Task: estimate the r2SCAN+rVV10 result for a free-standing (101) slab of tetragonal (P42/nmc) ZrO$_2$ with 5 cation layers (indexing cell: 3.6 × 3.6 × 5.2 Å, surface substitution: 3 O by 2 N, substitutions per face: 1 per 45 Å² cell) (remark: not checked against measurements; it may have no barrier to the lower form; only metastable).
Answer: average bond length d$_{avg}$ of O coordinated to 4 metal atoms at the surface with lower E$_{vac}$ 2.18 Å and average Bader charge of O bonded to 4 cations at the surface with the lower vacuum level -1.35 e

Q: What does r2SCAN+rVV10 give for a free-standing (101) slab of tetragonal (P42/nmc) Hf$_{0.5}$Zr$_{0.5}$O$_2$ with 5 cation layers (indices defined for lattice constants 3.6, 3.6, 5.2 Å, hafnium and zirconium occupying alternate planes, double-sided adsorption with 1 NH$_3$ per side in a 45 Å² cell) (remark: not checked against measurements; it may have no barrier to the lower form; sensitive to the arrangement of H; only metastable)?
A: The average bond length d$_{avg}$ of O coordinated to 4 metal atoms at the surface with lower E$_{vac}$ is 2.22 Å and the average Bader charge of O bonded to 4 cations at the surface with the lower vacuum level is -1.34 e.

Task: estimate the r2SCAN+rVV10 result for an unsupported (001) nanosheet of 6 cation layers taken from the θ polymorph of Al$_2$O$_3$ (C2/m) (indexed on a 11.8 × 2.9 × 5.6 Å cell, 2×1 cell, with 1 × (3 O replaced by 2 N) on each face per 34 Å² cell) (remark: not checked against measurements).
Answer: average surface M–O_4c bond length 1.97 Å and mean Bader charge of 4-coordinate oxygen at the surface -1.69 e

Q: What does r2SCAN+rVV10 give for a substrate-free film of 9 cation planes cut parallel to (210) from a halite-type MgO crystal (Fm-3m) (bare surfaces) (remark: not checked against measurements)?
A: The average surface M–O_4c bond length is 2.06 Å, the mean Bader charge of 4-coordinate oxygen at the surface is -1.66 e, the average surface M–O_5c bond length is 2.04 Å and the mean Bader charge of 5-coordinate oxygen at the surface is -1.66 e.

Q: What does r2SCAN+rVV10 give for an unsupported (100) nanosheet comprising 6 cationic layers of m-HfO$_2$ (P21/c) (3 H$_2$O adsorbed on each surface per 27 Å² cell) (remark: not checked against measurements; some molecules are loosely bound and turn easily; sensitive to the arrangement of H)?
A: The average bond length d$_{avg}$ of O coordinated to 4 metal atoms at the surface with lower E$_{vac}$ is 2.17 Å, the average Bader charge of O bonded to 4 cations at the surface with the lower vacuum level is -1.34 e, the average bond length of 1-fold cation-coordinated OH at the termination with the lower vacuum level is 2.02 Å, the atoms-in-molecules (AIM) charge averaged over OH species bonded to 1 cation on the face with the lower-lying vacuum level is -0.66 e, the mean d(cation–OH) for OH bonded to 2 cations on the face with lower E$_{vac}$ is 2.12 Å and the average net Bader charge of OH with 2 cation neighbors at the lower-vacuum-level surface is -0.67 e.

Q: What does r2SCAN+rVV10 give for a free-standing (110) film of 5 cation layers cut from rock salt (Fm-3m) ZnO (bare) (remark: not checked against measurements)?
A: The average surface M–O_4c bond length is 2.08 Å and the mean Bader charge of 4-coordinate oxygen at the surface is -1.23 e.

Task: estimate the r2SCAN+rVV10 result for a free-standing (0001) film of 4 cation layers cut from wurtzite (P63mc) AlN (2×2 cell, with 3 × (OH⁻ added on the positive face and H⁺ added on the negative face) per 33 Å² cell) (remark: not checked against measurements).
Answer: average M–O_4c bond length on the positive polar face 1.90 Å and average q$_{Bader}$ of O bound to 4 cations (P+ face) -1.72 e